formula & symmetry & method & mean distance from the Zn site to its 4 nearest neighbours [Å] \\
\hline
Ag2ZnGeSe3Te & Cm & r2SCAN meta-GGA & 2.539 \\
Zn5S2SeTe2 & Cm & HSE06 hybrid DFT & 2.502 \\